Formula	Space group	Case	Method	Remark	Result
Ta24B6Te47S	Pm	spin-restricted	r2SCAN+rVV10	-	density 8.46 g/cm³; cohesive energy 5.09 eV/atom; states at Fermi level 0.249 per eV per atom
PtGe2	Fm-3m	-	DFT-r2SCAN	-	formation energy -0.27 eV per atom
Zr4Cu3As8	P-4m2	-	DFT-r2SCAN	-	shear modulus 56 GPa; Young's modulus 145 GPa
Y2Cu2In	P4/mbm	-	DFT-r2SCAN	-	formation energy -0.43 eV per atom
Nb48FeSi15	P1	(10-1) facet	DFT-r2SCAN	-	surface energy 2.49 J/m²
Fe6CoAl	R-3m	(10-11) facet, slab: large	RPBE	-	adsorption energy of H by RPBE -0.551 eV; adsorption energy of CO by RPBE -1.61 eV; adsorption energy of H less that of CO by RPBE 1.06 eV
ordered ZnSe0.2S0.8	I-4	-	DFT-HSE06	-	calculated least direct gap 3.21 eV; calculated band gap with spin-orbit coupling 3.15 eV
FeVTe2	P-3m1	-	DFT-HSE06	-	volume 23.2 Å³ per atom
Sr2IrTaO6	C2/m	(110) facet	DFT-r2SCAN	may be polar	surface energy 1.91 J/m²
Fe2Si3	P-3m1	-	DFT-PBEsol	-	formation energy -0.50 eV per atom
Zr8C3N2	C2/m	(111) surface	DFT-r2SCAN	-	surface energy 2.13 J/m²
NdCuAg	C2/m	-	DFT-r2SCAN	-	volume 21.0 Å³ per atom
Ag3Au2Sn	R32	-	DFT-r2SCAN	-	bulk modulus 108 GPa
Fe2IrB2	P4/mbm	(100) facet	DFT-r2SCAN	-	surface energy 2.64 J/m²
BaMg3Cd8Te12	P1	-	HSEsol	-	calculated band gap 1.81 eV
CdTe	P6_422	-	r2SCAN+rVV10	-	magnetic moment 0.00 μB per atom
Nb2Be3Al	P6_3/mmc	(20-21) facet	DFT-r2SCAN	-	surface energy 2.55 J/m²
Cs3Bi7Se12	Cm	-	DFT-HSE06	-	calculated band gap 1.16 eV
Ca5Mg	P-62m	-	DFT-r2SCAN	-	magnetic moment 0.03 μB per atom
La2RhSi	Amm2	-	r2SCAN+rVV10	-	shear modulus 14 GPa; Young's modulus 40 GPa
Sb3Te2S	P-3m1	-	HSE06+D3	-	magnetic moment 0.00 μB per atom
Na3Sr2TaO6	C2/m	-	DFT-r2SCAN	-	static dielectric constant 13.4
ordered Zr0.5Ti0.5O2	P2_12_12	lithium at an interstitial site	r2SCAN, against HSE06's band edges	-	defect's donor level, below the conduction-band bottom 0.50 eV; defect's deepest level, from the nearer band edge 0.50 eV
La7YTi8Sb8O48	P312	-	r2SCANh	-	density 5.50 g/cm³; energy above competing phases 12 meV/atom